Calculated properties

Y4Sc2InGaN8 in Cm (-3.6% biaxial strain in the (001) plane) was studied in PBEsol, where its calculated minimum direct band gap equals 0.595 eV.

Within PBE, orthorhombic Al2In2BiAs2Sb in Pmm2 is found to have an a of 4.443 Å, a unit-cell edge length b of 8.748 Å, a length of lattice vector c of 6.259 Å, a mass per unit volume of 5.216 g/cm³, an avg. NN distance r_NN of 2.633 Å and a shortest center-to-vertex distance in the Al coordination polyhedron of 2.555 Å.

Within PBE+D3(BJ)+SOC, a sheet of InSe (+1.5% biaxial strain in its plane) is found to have an EA of 4.7 eV.

Within r²SCAN, cubic LaPb3 in Pm-3m is found to have a bulk modulus of 52 GPa.

Within PBE+D3(BJ), monoclinic W2MoReTe8 in Pm (at p = 2 GPa) is found to have a cell volume per atom of 24 Å3/atom.

Within PBE+D3(BJ), CdSe in F-43m (on the lattice of CdS) is found to have a Voigt–Reuss–Hill shear modulus of 7.26 GPa, a Hill Young's modulus E_H of 21.18 GPa, an elastic stiffness constant C11 of 88.89 GPa, an elastic stiffness constant C12 of 82.84 GPa and an elastic stiffness constant C44 of 12.87 GPa. In the lab, CdSe (F-43m) shows a Young's modulus of 53 GPa (film, on GaSb (211)B substrate, nanoindentation). In the lab, unstrained CdSe (P63mc) shows a shear modulus of 15.3 GPa.

Within LDA, trigonal ZrSiC2 in P3m1 is found to have a calculated E_gap of 0.6 eV.

Within WC, orthorhombic HgTe2I in Pmma is found to have a calculated E_gap of 0.0 eV.

Within LAK, cubic molybdenum diarsenide (MoAs2) in Pa-3 (remark: doubtful: it includes the strain energy of another functional's geometry) is found to have a relative total energy (C2/m phase taken as zero) of 388.1 meV/atom.

Within rVV10, ReTiMo2Te8 in Pmm2 is found to have an a of 3.658 Å, a unit-cell edge length b of 13.89 Å, a length of lattice vector c of 6.328 Å, a mass per unit volume of 7.472 g/cm³, an avg. NN distance r_NN of 2.760 Å and a shortest center-to-vertex distance in the Re coordination polyhedron of 2.738 Å.

trigonal GaAlAs2 in P3m1 was studied in PET-MAD-S 1.6 (machine-learned potential), where its bulk modulus equals 67 GPa.

Within PBE+D3(BJ), rhombohedral indium(II) sulfide (InS) in R3m (lattice parameters set to InSe values) is found to have a Voigt–Reuss–Hill shear modulus of 10.25 GPa, a Hill Young's modulus E_H of 23.53 GPa, an elastic stiffness constant C11 of 55.47 GPa, an elastic stiffness constant C12 of 11.66 GPa and an elastic stiffness constant C13 of 2.19 GPa.